DFT results

* bilayer of a-La$_{2}$O$_{3}$ on top of a-HfO$_{2}$, O atom (bonded to 4 Hf at 2.10 to 2.32 Å; 3.6 Å into the amorphous HfO2 from the interface) in a stack: PBEsol ΔSCF on HSE06 geometries (remark: atoms' shifts narrowly missed their lab check; one small model of the interface; includes this model's interface dipole) O 1s binding energy shift relative to the average inside the amorphous La$_{2}$O$_{3}$ 1.70 eV, initial-state O 1s CLS (vs. a-La$_{2}$O$_{3}$ interior average) 1.33 eV, final-state (relaxation) component of the O 1s chemical shift referenced to the mean peak position inside the amorphous La$_{2}$O$_{3}$ 0.37 eV
* ($\bar{1}$11)-oriented monoclinic HfO$_{2}$ after surface hydroxylation (2.3 × 10¹⁴ terminal and 2.3 × 10¹⁴ bridging OH groups/cm²), O atom (bonded to C and Si, and to Hf of the surface; one of 2 alike) of intact adsorbed Si(OEt)4, coverage 0.76 per nm²: PBEsol ΔSCF on r²SCAN+rVV10 geometries (remark: not checked against measurements) shift in oxygen 1s binding energy from that of oxygen bonded to carbon and silicon in tetraethoxysilane vapour -0.83 eV
* hexagonal La2O3 (space group P-3m1), interstitial H next to interstitial O, charge -1, on the O site with 6 La at 2.73 Å, atom: O with 1 H at 1.19 Å, 3 La at 2.28 to 2.36 Å and 2 O at 2.33 to 2.55 Å, part of the defect: r²SCAN ΔSCF (remark: such values missed their lab check) O 1s binding energy minus its site-averaged value in the defect-free lattice 0.15 eV, O 1s initial-state CLS vs. site-averaged O in the defect-free host -0.31 eV, final-state contribution to the O 1s core-level shift relative to the average over O sites in the perfect crystal 0.46 eV
* Si$_{3}$N$_{4}$ with an overlayer of SiO$_{2}$, O atom (bonded to 2 Si at 1.65 to 1.67 Å with an angle of 140°; 2.4 Å from the defect's centre; 2.7 Å into the amorphous SiO2 from the interface) at an O vacancy (charge 0; 4.0 Å into the amorphous SiO2 from the interface) in a stack: r²SCAN ΔSCF on HSE06 geometries (remark: atoms' shifts narrowly missed their lab check; one small model of the interface) O 1s chemical shift from the average binding energy in the bulk-like region of the amorphous SiO$_{2}$ in the absence of the defect -0.23 eV
* Si(001)–SiO$_{2}$ interface model 3, O atom (bonded to 2 Si at 1.63 to 1.65 Å with an angle of 129°; 1.6 Å from the defect's centre; 0.4 Å into the amorphous SiO2 from the interface) at a regular Si-Si bond with added 2 H (charge 0; 0.6 Å into the Si from the interface) in a stack: HSE06 ΔSCF (remark: atoms' shifts narrowly missed their lab check; one small model of the interface; atoms move off their sites; a lower structure may be missing) O 1s chemical shift from the average binding energy in the bulk-like region of the amorphous SiO$_{2}$ in the absence of the defect -0.83 eV
* amorphous InGaZnO4 of low density (5.24 g/cm³), hydroxyl's O at interstitial H (charge +1): LAK ΔSCF on r²SCAN geometries (remark: a learned potential made the glass; without the cell's charged background, about 0.2 eV higher per unit of positive charge; some sites aren't minima in HSE06; some sites include a lasting rearrangement of the glass) O 1s ⟨ΔE$_{b}$⟩ over 31 sites (zero at the mean O binding energy of the film without defects) 1.72 eV, O 1s chemical shift with respect to the average O 1s binding energy in the defect-free film, lowest of 31 sites 0.63 eV, ΔBE(O 1s) relative to the O mean in the defect-free film (max of 31 sites) 2.32 eV, ΔBE(O 1s) vs. the defect-free film's O mean, avg. of the 5 sites bonded to 1 Ga + 1 Zn 1.68 eV, avg. ΔBE(O 1s) (4 sites bonded to 2 In, vs. mean O BE of the defect-free film) 1.26 eV, ΔBE(O 1s) vs. the defect-free film's O mean, avg. of the 6 sites bonded to 2 In + 1 Zn 1.52 eV
* MgO, nitrogen–vacancy complex (N$_{O}$–V$_{O}$), charge +1, atom: O with 6 Mg at 2.07 to 2.19 Å, 2.9 Å from the defect: r²SCAN ΔSCF (remark: such values missed their lab check) ΔBE(O 1s) vs. defect-free bulk 0.54 eV, O 1s initial-state CLS vs. defect-free bulk 0.69 eV, final-state contribution to the O 1s core-level shift relative to the perfect crystal -0.15 eV
* SiO$_{2}$ on the polar planes of SiC (4H polytype, model 3), O atom (bonded to 2 Si at 1.60 to 1.67 Å with an angle of 148°; 3.4 Å from the defect's centre; 1.6 Å into the amorphous SiO2 from the interface at the C face (000-1) of 4H-SiC) at interstitial C (charge -1; spin moment 1 μB; 0.4 Å into the amorphous SiO2 from the interface at the C face (000-1) of 4H-SiC) in a stack: r²SCAN ΔSCF on HSE06 geometries (remark: atoms' shifts narrowly missed their lab check; one small model of the interface; the mean of any spin-split line; a lower structure may be missing) O 1s chemical shift from the average binding energy in the bulk-like region of the amorphous SiO$_{2}$ in the absence of the defect -1.88 eV
* amorphous In-Ga-Zn-O (In:Ga:Zn = 2:3:1), O atom (neighbours Ga at 1.87 Å (which has 4 O), In at 2.15 Å (5 O), In at 2.18 Å (6 O); 2.6 Å from the defect) at an O vacancy (charge +2; the missing O was bonded to 1 In and 2 Ga; nearest metals Ga at 2.2 Å, In at 2.3 Å, Ga at 2.4 Å, Ga at 3.4 Å and Zn at 3.5 Å): LAK ΔSCF on r²SCAN geometries (remark: not checked against measurements; a learned potential made the glass; without the cell's charged background, about 0.2 eV higher per unit of positive charge) oxygen 1s core-level binding energy minus its mean value in the film without defects 0.05 eV
* bare Pt(111), O atom (in C9H9O3Ru; bonded to C; O-C 1.17 Å; one of 2 alike) of the adsorbed product of the step Ru(dmbd)(CO)3 → C9H9O3Ru* + H* (Ru(dmbd)(CO)3 dissociates at a C-H bond of one of the diene's methyls; dmbd = 2,3-dimethylbutadiene), coverage 0.94 per nm²: RPBE ΔSCF on r²SCAN+rVV10 geometries (remark: not checked against measurements; the program warned about the relaxation's electronic state; the product may have lower forms) vacuum-referenced O 1s BE shift (WF of the adsorbate-free surface added) from O bound to C in Ru(DMBD)(CO)$_{3}$ vapor -2.34 eV
* amorphous In-Ga-Zn-O (In:Ga:Zn = 1:3:2), O atom (neighbours Ga at 1.89 Å (which has 3 O), Zn at 1.98 Å (4 O), Zn at 2.06 Å (5 O), Zn at 2.08 Å (5 O); 2.72 Å from the defect) at an O vacancy (charge 0; the missing O was bonded to 3 Ga; nearest metals Ga at 1.4 Å, Ga at 1.6 Å, Ga at 3.3 Å, Zn at 3.3 Å and Zn at 3.3 Å): HSE06 ΔSCF on r²SCAN geometries (remark: not checked against measurements; a learned potential made the glass) oxygen 1s core-level binding energy minus its mean value in the film without defects -0.50 eV
* adsorbate-free Cu(111), O atom (in Cl2OP; bonded to P, and to Cu of the surface) of reacted POCl3 (split into Cl2OP (on Cu) and Cl (on Cu)), coverage 1.14 per nm²: PBEsol ΔSCF on r²SCAN+rVV10 geometries (remark: not checked against measurements; other products may be lower) O 1s core-level shift (CLS) from O bound to P in gas-phase POCl$_{3}$ after conversion to the vacuum scale by adding the adsorbate-free surface's work function -2.61 eV
* amorphous SiO$_{2}$ surface with Si-CH$_{3}$ species at an areal density of 4.1 nm⁻², O atom (in C4H8O; bonded to C, and to Si of the surface) of reacted butanal (turned into C5H11O (with CH3 from the slab, on Si)), coverage 0.69 per nm²: PBEsol ΔSCF on r²SCAN+rVV10 geometries (remark: not checked against measurements; one small patch, and a learned potential made the glass; other products may be lower) core-level O 1s binding-energy shift (relative to O bonded to C in gaseous butanal) -1.49 eV
* Ru(0001)-p(2×2)-O (θ = 1/4, hcp sites), O atom (bonded to C, and to Ru of the surface) of intact adsorbed benzaldehyde, coverage 0.99 per nm²: PBEsol ΔSCF on r²SCAN+rVV10 geometries (remark: not checked against measurements; a bond of the surface opens) core-level O 1s binding-energy shift (relative to O bonded to C in gaseous benzaldehyde, after adding the adsorbate-free surface's work function) -1.67 eV
* HfSiO$_{4}$-covered Si(001), O atom (bonded to 1 Si at 1.62 Å and 1 Hf at 1.97 Å with an angle of 136°; 7.4 Å into the amorphous HfSiO4 from the interface) in a stack: HSE06 ΔSCF (remark: atoms' shifts narrowly missed their lab check; one small model of the interface) O 1s binding energy shift relative to the average inside the amorphous HfSiO$_{4}$ 0.10 eV
* bare NiAl(110), O atom (bonded to H and C, and to Al of the surface) of intact adsorbed HCOOH, coverage 1.08 per nm²: RPBE ΔSCF on r²SCAN+rVV10 geometries (remark: not checked against measurements) oxygen 1s binding energy plus the work function of the adsorbate-free surface, relative to the 1s binding energy of oxygen bonded to hydrogen and carbon in HCOOH vapor -3.31 eV